{"formula": "Sn3N4", "sg": "No. 159", "case": "+2.4% strain along the [1-100] axis, no transverse cell relaxation", "xc": "DFT-PBEsol", "remark": "doubtful: the gap is so narrow that the bands may be crossed or inverted", "theoretical smallest direct gap [eV]": 0.113, "observed": "unstrained Sn3N4 (γ, spinel, Fd-3m): band gap 1.55 eV"}
{"formula": "ReO3-type ScF3", "xc": "vdW-DF2", "theoretical smallest direct gap [eV]": 6.452}